First-principles data

compound; symmetry; case; lab value; functional; remark; result
CaZnCl4; -; freestanding sheet, in-plane strain: +1.5%, biaxial; -; HSE06@PBE; -; computed band-gap energy 5.40 eV
MgZnCl4; C2/m; -0.8% biaxial strain in the (100) plane; -; PBE+D3(BJ); without LO-TO splitting; highest-frequency Γ mode without LO–TO splitting 331 cm⁻¹
α-cristobalite SiO2; P41212; +2% uniaxial strain along [001]; unstrained SiO2 (α-cristobalite, P41212): a = 4.969, c = 6.925 Å; PBEsol; doubtful; "lattice parameter a 5.063 angstrom; lattice parameter c 7.178 angstrom"
nickel monoantimonide (NiSb); #194; initially wurtzite; NiSb (breithauptite, P63/mmc): density = 8.23 g/cm³ (specific gravity); PBE; -; "density 7.029 g/cm3; mean nearest-neighbour distance 2.516 angstrom; lattice parameter a 4.359 angstrom; lattice parameter c 5.183 angstrom; shortest Ni nearest-neighbor distance 2.516 angstrom"